Calculated properties

amorphous InGaZnO4 of low density (4.75 g/cm³), In atom (with a share of the trapped electrons; neighbours O at 2.16, 2.34 and 2.46 Å; nearest metal Zn at 2.99 Å; 2.49 Å from the defect) at interstitial H (charge -1; as a hydroxyl; nearest metals Ga at 2.4 Å, In at 2.5 Å, In at 2.6 Å, In at 2.8 Å and Ga at 3.0 Å)
functional: LAK ΔSCF on r2SCAN geometries
remark: not checked against measurements; a learned potential made the glass; it may ionize in a larger cell; metals trap two of the electrons, and in HSE06 such forms are almost never as stable as charge +1; without the cell's charged background, about 0.2 eV higher per unit of positive charge
core-level In 3d binding-energy shift (relative to its element's mean in the defect-free film): -0.86 eV

amorphous In-Ga-Zn-O (In:Ga:Zn = 10:1:1), In atom (with a share of the trapped electrons; neighbours O at 2.10, 2.11, 2.16 and 2.29 Å; nearest metal In at 3.20 Å; 2.28 Å from the defect) at an O vacancy (charge 0; the missing O was bonded to 3 In; nearest metals In at 1.8 Å, In at 2.3 Å, In at 2.3 Å, In at 3.1 Å and In at 3.6 Å)
functional: LAK ΔSCF on r2SCAN geometries
remark: not checked against measurements; a learned potential made the glass; it may ionize in a larger cell
core-level In 3d binding-energy shift (relative to its element's mean in the defect-free film): -0.30 eV

bixbyite In2O3 (Ia-3, cubic), Al atom occupying an In lattice site (AlIn), charge 0, on the In site with 6 O at 2.18 Å, atom: In with 6 O at 2.17 to 2.20 Å, 5.1 Å from the defect
functional: r2SCAN ΔSCF
remark: such values missed their lab check, which had only other elements
core-level In 3d binding-energy shift (relative to the same site in the perfect crystal): 0.04 eV
core-level In 3d binding-energy shift (relative to the mean over In's sites in the perfect crystal): 0.00 eV
initial-state part of the In 3d shift (relative to the same site in the perfect crystal): 0.04 eV
final-state (screening) part of the In 3d shift (relative to the same site in the perfect crystal): 0.00 eV

a-In-Ga-O (cation ratio In:Ga = 1:1), In atom (with a share of the trapped electrons; neighbours O at 2.07, 2.13, 2.20 and 2.22 Å; nearest metal Ga at 2.99 Å; 1.97 Å from the defect) at an O vacancy (charge 0; the missing O was bonded to 3 In; nearest metals In at 1.8 Å, In at 2.0 Å, In at 2.0 Å, Ga at 3.2 Å and In at 3.6 Å)
functional: HSE06 ΔSCF on r2SCAN geometries
remark: not checked against measurements; a learned potential made the glass
core-level In 3d binding-energy shift (relative to its element's mean in the defect-free film): 0.18 eV

amorphous In-Ga-Zn-O (In:Ga:Zn = 4:2:3), In atom (with a share of the trapped electrons; neighbours O at 2.11, 2.13, 2.14, 2.22 and 2.39 Å; nearest metal In at 2.99 Å; 2.27 Å from the defect) at an O vacancy (charge 0; the missing O was bonded to 3 In and 1 Zn; nearest metals In at 1.9 Å, In at 2.2 Å, Zn at 2.3 Å, In at 2.3 Å and Zn at 3.2 Å)
functional: LAK ΔSCF on r2SCAN geometries
remark: not checked against measurements; a learned potential made the glass; it may ionize in a larger cell
core-level In 3d binding-energy shift (relative to its element's mean in the defect-free film): -0.33 eV

amorphous In-Ga-Zn oxide (In:Ga:Zn = 2:2:1), In atom (with a share of the trapped electrons; neighbours O at 2.18, 2.19, 2.22, 2.23 and 2.37 Å; nearest metal In at 2.79 Å; 2.87 Å from the defect) at interstitial H (charge -1; as a hydroxyl; nearest metals Zn at 2.4 Å, Zn at 2.5 Å, In at 2.8 Å, In at 2.9 Å and In at 2.9 Å)
functional: r2SCAN ΔSCF
remark: not checked against measurements; a learned potential made the glass; metals trap two of the electrons, and in HSE06 such forms are almost never as stable as charge +1; includes a lasting rearrangement of the glass; without the cell's charged background, about 0.2 eV higher per unit of positive charge
core-level In 3d binding-energy shift (relative to its element's mean in the defect-free film): -0.45 eV

amorphous Al2O3 on amorphous InGaZn4O7, In atom (bonded to 6 O at 2.13 to 2.32 Å; 0.7 Å into the amorphous InGaZn4O7 from the interface) in a stack
functional: HSE06 ΔSCF
remark: atoms' shifts narrowly missed their lab check; one small model of the interface
core-level In 3d binding-energy shift (relative to the mean line inside the amorphous InGaZn4O7): 0.41 eV